DFT results

formula & case & theory & remark & result \\
\hline
hexagonal germania & defect pair of F substituting for O and Y substituting for Ge, charge +1, spin 1/2, about C1 symmetry, nucleus: Ge with 4 O at 1.73 to 1.74 Å, 4.41 Å from the atom with the most spin & hybrid DFT (HSE06) & - & nuclear quadrupole coupling constant C$_{Q}$ of ⁷³Ge 7.19 MHz; η$_{Q}$ 0.88; Voronoi atomic spin population ρ 0.000 electrons \\
amorphous In-Ga-Zn oxide (In:Ga:Zn = 1:4:1) & O atom (bonded to 3 Ga; 3.05 Å from the defect) at an O vacancy (charge +2; the missing O was bonded to 3 Ga; nearest metals Ga at 1.6 Å, Ga at 2.3 Å, Ga at 3.0 Å, Ga at 3.2 Å and Ga at 3.3 Å) & HSE06 on r²SCAN geometries & such values missed their lab check; a learned potential made the glass; includes a lasting rearrangement of the glass & NQCC C_Q for ¹⁷O 5.65 MHz \\